First-principles data

Be3Zn3Se5Te (P3m1) / PBEsol / bulk modulus 67 GPa
In6Cu2YLa (Amm2) / PET-MAD-S 1.6 (machine-learned potential) / bulk modulus 74 GPa
LiNa2AgI4 (I-42m) / PBEsol / bulk modulus 15 GPa
ordered P2Se0.5Te2.5 (C2/m) / PET-OMat-S (machine-learned potential) / bulk modulus 32 GPa
TaLuN2 (P63/mmc) / MACE-MPA-0 (machine-learned potential) / bulk modulus 320 GPa
CsSiH3 (P21/m) / LDA / bulk modulus 15 GPa
CoNbSi (F-43m) / LDA / bulk modulus 220 GPa
AlIn6As6P (R3m) / PBEsol / bulk modulus 59 GPa
VTaHfSi6 (P2) / PET-OMAD-S (machine-learned potential) / bulk modulus 161 GPa
ordered Si0.5Ge2.5Sb4 (Cc) / PET-MAD-S 1.6 (machine-learned potential) / bulk modulus 31 GPa
Pt2AgSi (C2/m) / MACE-MPA-0 (machine-learned potential) / bulk modulus 108 GPa
Ni4Sc2BCSi2 (Amm2) / PET-OMat-S (machine-learned potential) / bulk modulus 177 GPa